Computed values

perovskite SrZrO3 with 1 Zn for Zr and 1 O vacancy in 8 formula units, lowest arrangement found, stress-free, space group P1, pseudocubic axes a ≤ b ≤ c, single domain at 0 K and fixed strain; DFT-LDA (remark: the same calculation in r2SCAN+rVV10 missed its lab check); average static dielectric constant 28.1; ε_a(0) 30.7; static dielectric tensor component ε_bb 26.9; static permittivity ε_c 26.8
P21/c monoclinic ZrO2 with cation-site La (3.12%) and anion-site H (1.56%), cell and ions relaxed to zero stress, single Zr31LaO63H SQS cell; r²SCAN+rVV10; mean static relative permittivity at constant strain 20.1; lowest principal static dielectric constant at constant strain 16.5; intermediate principal static dielectric constant at constant strain 21.2; maximum principal static dielectric constant, strain-clamped 22.7
NaCl-type CaO with 2 Be substituted for Ca per 16 formula units, constant-strain, single-domain values at 0 K for one stress-free quasirandom P-1 structure, pseudocubic axes ordered a ≤ b ≤ c; r²SCAN+rVV10 with PBEsol's Born charges and ε∞ (remark: this method missed its lab check); average static dielectric constant 12.4; ε_a(0) 12.3; static dielectric tensor component ε_bb 12.2; static permittivity ε_c 12.7
perovskite BaTiO3 with 1 La for Ba and 1 Al for Ti in 8 formula units, one quasi-random cell, stress-free, space group R3m, pseudocubic axes a ≤ b ≤ c, single domain at 0 K and fixed strain; GGA-PBEsol (remark: the same calculation in r2SCAN+rVV10 missed its lab check; the cell is polar, so this may be a frozen ferroelectric's response); average static dielectric constant 103; ε_a(0) 103; static dielectric tensor component ε_bb 103; static permittivity ε_c 103